Calculated properties

Within DLPNO-CCSD(T)/CBS//B3LYP-D4 plus ωB97M-V/SMD solvation, the aqueous cleavage of the Hf-N bond of Hf(OH)3-NH2 (a cluster model of the oxidised surface of a nitride of Hf) by F⁻ (3 further explicit waters, etchant at 1 mol/L, a path on which the metal first binds the new group) (remark: this method missed its lab check; the metal has fewer neighbors than in many solids, so may react far more easily than its film; the metal may hold too few waters; ωB97M-V's barriers on metals are below measured ones) is found to have a ΔG‡ at 25 °C (maximum rise in G from the reactants or any prior minimum) of 48.7 kJ/mol and a common logarithm of the transition-state theory (TST) rate per bond per second in 1 molar etchant at 25 °C of 4.3.

Within LC-ωPBE-D3(BJ)/SMD//B3LYP-D4, the reaction of SiH3-OH with H3PO4 in water that breaks the Si-O bond (associative attack at 1 molar etchant, with 3 more water molecules included explicitly) (remark: this method missed its lab check) is found to have a ΔG‡ at 25 °C (maximum rise in G from the reactants or any prior minimum) of 58.0 kJ/mol and a common logarithm of the transition-state theory (TST) rate per bond per second in 1 molar etchant at 25 °C of 2.6.

the hydrolysis of the Si–C bond of Si(OH)F2-CH3 (a low-k organosilicate cluster model) in aqueous solution (neat H₂O, 3 added explicit H₂O, associative route other than the lowest-lying one located) was studied in DLPNO-CCSD(T)/CBS//B3LYP-D4 plus ωB97M-V/SMD solvation (remark: this method missed its lab check), where its ΔG‡ at 25 °C (maximum rise in G from the reactants or any prior minimum) equals 178.5 kJ/mol.

wet-chemical Ge-Si bond oxidation in native-oxide-capped SiGe (cluster model Ge(OSiH3)(SiH3)2-SiH3) by aqueous HO2⁻ (3 additional explicit waters, etchant concentration 1 mol L⁻¹, via a stepwise oxidation mechanism, not the lowest route located) was studied in ωB97M-V/C-PCM//B3LYP-D4 (remark: this method missed its lab check; the vibrations don't confirm a saddle; ωB97M-V's barriers for Ge and SiGe are far above those from measured etch rates), where its ΔG‡ at 25 °C (maximum rise in G from the reactants or any prior minimum) equals 27.7 kJ/mol.

Within LC-ωPBE-D3(BJ)/SMD//B3LYP-D4, SiGe cluster model Si(GeH3)3-H undergoing Si-H oxidation by H2O2 in water (multistep oxidation in 1 M etchant with 3 extra explicit solvent waters) (remark: this method missed its lab check) is found to have a ΔG‡ at 25 °C (maximum rise in G from the reactants or any prior minimum) of 167.3 kJ/mol and a common logarithm of the transition-state theory (TST) rate per bond per second in 1 molar etchant at 25 °C of -16.5.

Within ωB97M-V/C-PCM//B3LYP-D4, neutral hydrolysis of the Ge-F bond of [GeF4-F]⁻ in water (associative reaction in pure water with 3 more waters included explicitly) (remark: this method missed its lab check) is found to have a ΔG‡ at 25 °C (maximum rise in G from the reactants or any prior minimum) of 57.9 kJ/mol and a log10 of the per-bond transition state theory rate in s⁻¹ at 25 °C in pure H2O of 2.7.

Within r2SCAN-D4/SMD//B3LYP-D4, the aqueous GeH(GeH3)F-H + HF2⁻ reaction (Ge–H scission in a cluster model of Ge) (3 extra explicit H2O, [etchant] = 1 M, direct route, no adduct) (remark: this method missed its lab check; ωB97M-V's barriers for Ge and SiGe are far above those from measured etch rates) is found to have a ΔG‡ at 25 °C (maximum rise in G from the reactants or any prior minimum) of 107.7 kJ/mol and a common logarithm of the transition-state theory (TST) rate per bond per second in 1 molar etchant at 25 °C of -6.1.

Within DLPNO-CCSD(T)/CBS//B3LYP-D4 plus ωB97M-V/SMD solvation, hydrolytic Si–Br bond cleavage by aqueous acid (H3O⁺) in the SiH2(SiH3)–Br cluster model of halogen-etched Si (associative attack at 1 molar etchant, with 3 more water molecules included explicitly) (remark: this method missed its lab check; rough, as its top isn't a saddle; probably too high, as the hydronium must stay beside the bond) is found to have a ΔG‡ at 25 °C (maximum rise in G from the reactants or any prior minimum) of 67.0 kJ/mol and a common logarithm of the transition-state theory (TST) rate per bond per second in 1 molar etchant at 25 °C of 1.1.